r²SCAN+rVV10 run on C10H11Cl4GaN2 (Cmc21, #36) finished: electron effective mass along b = 27 m₀, a-axis electron effective mass = 34 m₀
DFT-r2SCAN run on Li4PN3 (Cc, #9) finished: electron effective mass at 4° from the c axis = 0.47 m₀, electron effective mass along b = 0.57 m₀, CB effective mass me* at 4° from the a* direction = 0.83 m₀